{"compound": "Si2GeSn", "space_group": "P-4m2", "system": "+2% biaxial strain in the (001) plane, other dimensions held", "method": "DFT-PBEsol", "energy relative to the unstrained structure [meV/atom]": 9.086, "⟨σ∥⟩ (tension positive) [GPa]": 2.909}
{"compound": "Be2C", "space_group": "Fm-3m", "system": "-1.6% biaxial strain in the (001) plane", "method": "PET-OMAD-S (machine-learned potential)", "energy relative to the unstrained structure [meV/atom]": 6.221, "⟨σ∥⟩ (tension positive) [GPa]": -9.615}
{"compound": "calcium acetylide (CaC2)", "space_group": "I4/mmm, no. 139", "system": "under biaxial strain of +1.6% in the (100) plane", "method": "DFT-PBEsol", "energy relative to the unstrained structure [meV/atom]": 3.881, "⟨σ∥⟩ (tension positive) [GPa]": 2.688}
{"compound": "rock salt calcia", "system": "+1.5% strain applied along the [001] axis", "method": "DFT-PBEsol", "energy relative to the unstrained structure [meV/atom]": 1.784, "uniaxial tensile stress (negative in compression) [GPa]": 2.794}
{"compound": "w-BN", "space_group": "P63mc", "system": "+2% biaxial strain in the (10-10) plane", "method": "PET-OMat-S (machine-learned potential)", "energy relative to the unstrained structure [meV/atom]": 13.82, "⟨σ∥⟩ (tension positive) [GPa]": 17.90}
{"compound": "vacancy-ordered double perovskite cesium hexachlorostannate(IV)", "system": "under biaxial strain of -0.5% in the (001) plane", "method": "DFT-PBEsol", "energy relative to the unstrained structure [meV/atom]": 0.154, "⟨σ∥⟩ (tension positive) [GPa]": -0.095}
{"compound": "zinc blende boron monoarsenide", "system": "under biaxial strain of +2.4% in the (110) plane, other dimensions fixed", "method": "GFN1-xTB (tight binding)", "energy relative to the unstrained structure [meV/atom]": 17.87, "⟨σ∥⟩ (tension positive) [GPa]": 8.626}
{"compound": "hafnium nickel stannide half-Heusler", "system": "under biaxial strain of +3.6% in the (001) plane", "method": "DFT-PBEsol", "energy relative to the unstrained structure [meV/atom]": 39.95, "⟨σ∥⟩ (tension positive) [GPa]": 9.197}
{"compound": "AlB2P2As", "space_group": "I-4m2, no. 119", "system": "+1.5% strain applied along the [001] axis", "method": "r2SCAN+D4", "energy relative to the unstrained structure [meV/atom]": 2.370, "uniaxial tensile stress (negative in compression) [GPa]": 3.460}
{"compound": "PtS", "space_group": "P42/mmc", "system": "-1.5% biaxial strain in the (001) plane", "method": "DFT-PBEsol", "energy relative to the unstrained structure [meV/atom]": 4.192, "⟨σ∥⟩ (tension positive) [GPa]": -2.399}
{"compound": "Zn2SeTe", "space_group": "P-4m2", "system": "-3.6% biaxial strain in the (001) plane, other dimensions held", "method": "DFT-PBE", "energy relative to the unstrained structure [meV/atom]": 25.99, "⟨σ∥⟩ (tension positive) [GPa]": -4.719}
{"compound": "zinc blende gallium(III) arsenide", "space_group": "F-43m, no. 216", "system": "under biaxial strain of +1.5% in the (001) plane", "method": "CHGNet 0.3.0+D3(BJ) (machine-learned potential)", "energy relative to the unstrained structure [meV/atom]": 0.940, "⟨σ∥⟩ (tension positive) [GPa]": 0.536}
{"compound": "BeTe", "space_group": "F-43m", "system": "+2% uniaxial strain along [111], other dimensions held", "method": "CHGNet 0.3.0 (machine-learned potential)", "energy relative to the unstrained structure [meV/atom]": 3.083, "uniaxial tensile stress (negative in compression) [GPa]": 2.175}
{"compound": "t-zirconium oxide", "system": "+3% strain along [110], no Poisson relaxation", "method": "DFT-PBEsol", "energy relative to the unstrained structure [meV/atom]": 13.35, "uniaxial tensile stress (negative in compression) [GPa]": 13.11}
{"compound": "osbornite (titanium mononitride)", "system": "-1% strain applied along the [111] axis", "method": "GFN1-xTB (tight binding)", "energy relative to the unstrained structure [meV/atom]": 0.656, "uniaxial tensile stress (negative in compression) [GPa]": -2.683}
{"compound": "dolomite MgCaC2O6", "system": "under biaxial strain of -2% in the (0001) plane", "method": "PET-OMat-S (machine-learned potential)", "energy relative to the unstrained structure [meV/atom]": 5.627, "⟨σ∥⟩ (tension positive) [GPa]": -4.107}